Computed values

Within DFT-PBEsol, the monoclinic Al$_2$As$_3$Ga$_4$Sb$_3$(010) surface (space group Cm) (film thickness 12.5 Å) is found to have an electron affinity of 4.2 eV.
hexagonal Cu$_3$Sn (space group P6$_3$/mmc) was studied in r²SCAN+rVV10, where its density of states within about 0.4 eV of the Fermi level equals 0.251 states/eV per atom.
Al substituting for Ti (Al$_\text{Ti}$) in hexagonal MoS$_4$Ti (space group P$\bar{6}$m2) (1-in-4 replacement) was studied in PBE+D3(BJ), where its density of states within about 0.4 eV of the Fermi level equals 0.217 states/eV per atom.
A neutral Br antisite on the I site (Br$_\text{I}$) in hexagonal BrILa (space group P$\bar{6}$m2) (pure-element reservoirs, 24-atom supercell) was studied in DFT (LDA) (remark: doubtful: it includes the strain energy of another functional's geometry), where its defect formation energy equals -0.4 eV.
monoclinic GdIn$_2$O$_6$Y (space group Cm) was studied in DFT-PBE (remark: doubtful: the cell and its end members may not have kept one structure), where its energy of mixing from GdInO3 and YInO3 in the C2/m structure equals 1.060 meV/atom.
Within MACE-MPA-0 (machine-learned potential), neutral interstitial Cu (Cu$_\text{i}$) in cubic trigermanium tetranitride (space group I$\bar{4}$3d) (Ge-rich environment, 28 atoms per supercell) is found to have a defect formation energy of 3.6 eV.
tetragonal CaHg$_2$Sn$_2$Sr$_3$ (space group P$\bar{4}$m2) was studied in PET-MAD-S 1.6 (machine-learned potential), where its energy of formation equals -0.7 eV per atom.
A neutral Ni antisite on the As site (Ni$_\text{As}$) in niccolite (nickel monoarsenide) (32-atom host supercell) was studied in DFT-PBE, where its mean outward shift of the defect site's first shell of neighbours equals 0.036 Å and its largest shift of a host atom equals 0.092 Å.
Within PBE+D3(BJ), a neutral Mo vacancy defect (Vac$_\text{Mo}$) (next to 6 Se) in trigonal MoS$_2$Se$_2$W (space group P3m1) (pure-element reservoirs, 36-atom supercell) is found to have a defect formation energy of 5.3 eV.
Within DFT-PBEsol, the tetragonal CePt$_2$Si$_2$(100) surface (space group P4/nmm) (film thickness 8.4 Å) is found to have a work function of 4.1 eV.
Within rigid-ion Morse (force field), the (110) surface of MgO (space group Fm-3m) (11.9 Å film) is found to have a surface energy of 2.0 J/m². When MgO (Fm-3m) is measured, the mean surface energy is 1 J/m² (298 K, in vacuum or inert gas).
Within DFT (LDA), the tetragonal Al$_3$As$_2$P(100) surface (space group I$\bar{4}$m2) (film thickness 3.9 Å) is found to have an electron affinity of 4.0 eV.
Within DFT-PBE, the rhombohedral Pb$_2$SeTe(11$\bar{2}$0) surface (space group R$\bar{3}$m) (film thickness 8.9 Å) is found to have an ionization potential of 4.7 eV.
ordered Al$_{0.5}$Ga$_{0.5}$InO$_3$ (space group R3) was studied in PBE+D3(BJ) (remark: doubtful: it includes the strain energy of another functional's geometry), where its energy of formation equals -2.0 eV per atom.
Within PET-MAD-S 1.6+D3(BJ) (machine-learned potential), the monoclinic Al$_2$N$_5$Sc$_2$Y(100) surface (space group C2/m) (film thickness 13.8 Å) is found to have a surface energy of 3.5 J/m².
Within DFT-PBE, Tl2ZnCl4 (space group P21) is found to have a density of 4.563 g/cm³, a mean distance to the nearest neighbour of 2.553 Å, a lattice constant a of 7.187 Å, a lattice constant b of 7.326 Å, a lattice constant c of 9.006 Å and a β of the conventional cell of 109.0 °.